With HSE06 hybrid DFT, we obtain for the (10-10) FeY6Si2S14 surface (P3) (terminated by S over S and Y, from the bulk band edges) a valence band maximum below the vacuum level of 6.28 eV.

Calculations on the (100) K2NaN3H6 surface (P4_2/m) (terminated by a half layer of K over Na, from the bulk band edges) with r2SCAN meta-GGA yield a valence band maximum below the vacuum level of 3.27 eV.

Calculations on the (001) SnAg3P7 surface (P2_1/m) (terminated by 3 Ag over 3 P, from the bulk band edges) with r2SCAN meta-GGA yield a valence band maximum below the vacuum level of 4.65 eV.

With r2SCAN meta-GGA, we obtain for the (100) Al4InS7 surface (Pmn2_1) (terminated by InS over AlS2, from the bulk band edges) a valence band maximum below the vacuum level of 6.26 eV.

Calculations on the (11-20) surface of Ba3CaRuO6 (R-3c) (ending in 2 Ba over 2 O, from the bulk band edges) with HSE06 hybrid DFT (remark: The ionisation energy lies outside the usual range, so it may be wrong) yield a valence band maximum below the vacuum level of 2.54 eV.

With HSE06 hybrid DFT, we obtain for the (10-14) ZnMgSeS surface (R3m) (terminated by Mg over SeS, from the bulk band edges) a valence band maximum below the vacuum level of 6.03 eV.

With HSE06 hybrid DFT, we obtain for the (10-11) 2H-AlAuO2 surface (terminated by O over Au (out of AuO) and Al, from the bulk band edges) a valence band maximum below the vacuum level of 5.84 eV.

Calculations on the (10-10) surface of La3FeAlS7 (P63) (ending in half a plane of Fe over S, from the bulk band edges) with r2SCAN meta-GGA yield a valence band maximum below the vacuum level of 4.68 eV.

Calculations on the (101) BiAl2As surface (I-42d) (terminated by a half layer of Al over Bi, from the bulk band edges) with r2SCAN+rVV10 yield a valence band maximum below the vacuum level of 5.19 eV.

With r2SCAN+rVV10, we obtain for the (011) CHKN2 surface (P2_12_12_1) (terminated by H over NH, from the bulk band edges) a valence band maximum below the vacuum level of 5.04 eV.

With r2SCAN meta-GGA, we obtain for the (110) cubic Sr2Si surface (terminated by Sr2Si over Sr2Si, from the bulk band edges) a valence band maximum below the vacuum level of 3.17 eV.

Calculations on the (100) surface of BaSrCu2O4 (Amm2) (ending in BaCuO2 over SrCuO2, from the bulk band edges) with r2SCAN meta-GGA yield a valence band maximum below the vacuum level of 3.41 eV.

Calculations on the (001) ordered MgTe0.2Se0.8 surface (I-4m2) (terminated by a half layer of Mg over Te, from the bulk band edges) with HSE06 hybrid DFT yield a valence band maximum below the vacuum level of 5.41 eV.

Calculations on the (010) Cr10BaS16 surface (P-1) (terminated by 2 S over 2 Cr, from the bulk band edges) with HSE06 hybrid DFT yield a valence band maximum below the vacuum level of 7.12 eV.

Calculations on the (0001) Ga2Mg2Se3S2 surface (P-3m1) (terminated by Se over Ga, from the bulk band edges) with HSE06 hybrid DFT yield a valence band maximum below the vacuum level of 5.34 eV.

With r2SCAN meta-GGA, we obtain for the (310) Ga2InN3 surface (Cmc2_1) (terminated by InGa2N2 over N, from the bulk band edges) a valence band maximum below the vacuum level of 5.70 eV.

With r2SCAN meta-GGA, we obtain for the (101) Sr3SiO5 surface (I4/mcm) (terminated by a half layer of O over O and Sr, from the bulk band edges) a valence band maximum below the vacuum level of 5.03 eV.

Calculations on the (101) AlCuTe2 surface (I-42d) (terminated by Cu over Te, from the bulk band edges) with HSE06 hybrid DFT yield a valence band maximum below the vacuum level of 5.33 eV.

Calculations on the (010) BaF4 surface (P2_1/m) (terminated by BaF4 over BaF4, from the bulk band edges) with HSE06 hybrid DFT yield a valence band maximum below the vacuum level of 8.56 eV.

With HSE06 hybrid DFT, we obtain for the (001) Sc2GeO5 surface (C2/c) (terminated by GeO over Sc, from the bulk band edges) a valence band maximum below the vacuum level of 7.29 eV.

Calculations on the (0001) IrBaSbO6 surface (P312) (terminated by a half layer of Ba over 3 O, from the bulk band edges) with HSE06 hybrid DFT yield a valence band maximum below the vacuum level of 3.79 eV.

With HSE06 hybrid DFT, we obtain for the (001) InScZnS4 surface (Imma) (terminated by a half layer of Zn over Sc2S4, from the bulk band edges) a valence band maximum below the vacuum level of 6.51 eV.

Calculations on the (001) Sc2Ba3O5S surface (P4/mmm) (terminated by a half layer of S over Ba, from the bulk band edges) with HSE06 hybrid DFT yield a valence band maximum below the vacuum level of 5.50 eV.

Calculations on the (100) surface of Sr2PdIrO6 (C2/m) (ending in Sr over O, from the bulk band edges) with HSE06 hybrid DFT (remark: The ionisation energy lies outside the usual range, so it may be wrong) yield a valence band maximum below the vacuum level of 2.36 eV.

Calculations on the (001) surface of Ge7Si25 (P1) (ending in Ge2Si2 over GeSi3, Ge2Si2 and 4 Si, from the bulk band edges) with HSE06 hybrid DFT yield a valence band maximum below the vacuum level of 5.08 eV.

With HSE06 hybrid DFT, we obtain for the (101) BiBaO2Cl surface (Cmcm) (terminated by 0.5 Cl (out of BaBiCl) over O, BaBiCl0.5 (out of BaBiCl) and O, from the bulk band edges) a valence band maximum below the vacuum level of 6.41 eV.

Calculations on the (10-1) MoMgCa2O6 surface (P2_1/c) (terminated by O over O and O, from the bulk band edges) with r2SCAN meta-GGA yield a valence band maximum below the vacuum level of 7.01 eV.

Calculations on the (110) wurtzite-stannite HgCu2GeS4 surface (terminated by HgS over CuS, from the bulk band edges) with HSE06 hybrid DFT yield a valence band maximum below the vacuum level of 5.51 eV.

Calculations on the (001) surface of CsTmSiS4 (P212121) (ending in Cs over S, from the bulk band edges) with r2SCAN+rVV10 (remark: 4f levels left out) yield a valence band maximum below the vacuum level of 3.86 eV.

With r2SCAN meta-GGA, we obtain for the (110) chalcopyrite GaAgSe2 surface (terminated by Se over AgGa, from the bulk band edges) a valence band maximum below the vacuum level of 5.66 eV.

With r2SCAN meta-GGA, we obtain for the (10-1) surface of BaCa(CO3)2 (P21/m) (ending in O over BaCO, from the bulk band edges) a valence band maximum below the vacuum level of 5.80 eV.

Calculations on the (05-54) InGdBa3S6 surface (R-3c) (terminated by S over S and S, from the bulk band edges) with HSE06 hybrid DFT yield a valence band maximum below the vacuum level of 5.63 eV.